{"compound": "Hf0.5Zr0.5O2 in the monoclinic P21/c phase", "system": "coherent with the (011) plane of the polar phase at 0% biaxial strain, in its own most stable orientation, one SQS supercell (Hf16Zr16O64)", "method": "r2SCAN+rVV10", "density [g/cm³]": 7.689, "effective polar phonon frequency [cm-1]": 294}
{"compound": "tetragonal (P42/nmc) ZrO2 with Sc on 3.12% of the cation sites and V on 3.12% of the cation sites", "system": "stress-free, one quasi-random Zr30ScVO64 cell", "method": "r2SCAN+rVV10", "density [g/cm³]": 5.975, "effective polar phonon frequency [cm-1]": 227}
{"compound": "wurtzite Ga0.75Sc0.25N with La on 12.5% of the cation sites", "system": "stress-free, one quasi-random Ga30Sc12La6N48 cell", "method": "r2SCAN+rVV10", "density [g/cm³]": 5.489, "effective polar phonon frequency (perpendicular to c) [cm-1]": 466, "effective polar phonon frequency (along c) [cm-1]": 399}
{"compound": "wurtzite GaN with Mg on 16.7% of the cation sites and Zr on 16.7% of the cation sites", "system": "(0001) film at 0% biaxial strain, one quasi-random Ga32Mg8Zr8N48 cell", "method": "r2SCAN+rVV10", "density [g/cm³]": 5.435, "effective polar phonon frequency (perpendicular to c) [cm-1]": 528, "effective polar phonon frequency (along c) [cm-1]": 450}
{"compound": "wurtzite Al0.67Sc0.33N with Ca on 4.17% of the cation sites and O on 4.17% of the anion sites", "system": "stress-free, Al30Sc16Ca2N46O2 SQS supercell, one configuration", "method": "r2SCAN+rVV10", "density [g/cm³]": 3.380, "effective polar phonon frequency (perpendicular to c) [cm-1]": 599, "effective polar phonon frequency (along c) [cm-1]": 447}
{"compound": "monoclinic P21/c HfO2 with 6.25% cation-site Al doping and 1.56% of O sites vacant for charge compensation", "system": "coherent with the (111) plane of the polar phase at +1% biaxial strain, in its own most stable orientation, one SQS supercell (Hf30Al2O63)", "method": "r2SCAN+rVV10", "remark": "the monoclinic phase is strongly distorted", "density [g/cm³]": 9.536, "effective polar phonon frequency [cm-1]": 259}
{"compound": "Mg-Si co-doped wurtzite Al0.75Sc0.25N with 2.08% Mg and 2.08% Si on the cation sites", "system": "stress-free, Al34Sc12SiMgN48 SQS supercell, one configuration", "method": "r2SCAN+rVV10", "density [g/cm³]": 3.359, "effective polar phonon frequency (perpendicular to c) [cm-1]": 625, "effective polar phonon frequency (along c) [cm-1]": 520}
{"compound": "o-ZrO2 (Pca2₁, polar)", "system": "(111) thin film under +2% biaxial strain", "method": "r2SCAN+rVV10", "density [g/cm³]": 5.901, "effective polar phonon frequency [cm-1]": 285}
{"compound": "wurtzite GaN with Sc on 50% of the cation sites", "system": "(0001) film at 0% biaxial strain, one quasi-random Ga24Sc24N48 cell", "method": "r2SCAN+rVV10", "density [g/cm³]": 4.690, "effective polar phonon frequency (perpendicular to c) [cm-1]": 536, "effective polar phonon frequency (along c) [cm-1]": 423}
{"compound": "Hf0.5Zr0.5O2:(Ga,F) in the polar Pca2₁ phase, 6.25% cation-site Ga and 3.12% anion-site F", "system": "stress-free, Hf15Zr15Ga2O62F2 SQS supercell, one configuration", "method": "r2SCAN+rVV10", "density [g/cm³]": 8.092, "effective polar phonon frequency [cm-1]": 302}
{"compound": "polar o-HfO2 with 6.25% of the cations replaced by Y and 1.56% of the O sites left vacant as compensation", "system": "(001) film, in-plane biaxial strain -3%, a single quasi-random Hf30Y2O63 configuration", "method": "r2SCAN+rVV10", "density [g/cm³]": 10.552, "effective polar phonon frequency [cm-1]": 329}
{"compound": "polar o-HfO2 with 18.8% of the cations replaced by Sb and 4.69% of the O sites left vacant as compensation", "system": "stress-free, Hf26Sb6O61 SQS supercell, one configuration", "method": "r2SCAN+rVV10", "density [g/cm³]": 9.596, "effective polar phonon frequency [cm-1]": 286}
{"compound": "monoclinic P21/c ZrO2 with 3.12% cation-site Ba doping and 1.56% of O sites vacant for charge compensation", "system": "coherent with the (001) plane of the polar phase at +1% biaxial strain, in its own most stable orientation, one SQS supercell (Zr31BaO63)", "method": "r2SCAN+rVV10", "density [g/cm³]": 5.818, "effective polar phonon frequency [cm-1]": 330}
{"compound": "polar orthorhombic (Pca21) Hf0.5Zr0.5O2 with La on 6.25% of the cation sites and compensating vacancies on 1.56% of the O sites", "system": "(111) film at -2% biaxial strain, one quasi-random Hf15Zr15La2O63 cell", "method": "r2SCAN+rVV10", "density [g/cm³]": 8.261, "effective polar phonon frequency [cm-1]": 293}
{"compound": "solid Sn2(NEt2)2(Me)4Cl2", "system": "molecular crystal, space group C2/c, 4 formula units per primitive cell", "method": "rev-vdW-DF2", "density [g/cm³]": 1.790, "lattice constant along the unique axis [Å]": 10.167}
{"compound": "HfO2 in the tetragonal P42/nmc structure with Ba replacing 3.12% of the cations, charge-balanced by vacancies on 1.56% of the O sites", "system": "stress-free, Hf31BaO63 SQS supercell, one configuration", "method": "r2SCAN+rVV10", "remark": "the tetragonal cell is distorted, and is tetragonal only on average", "density [g/cm³]": 10.405, "effective polar phonon frequency [cm-1]": 229}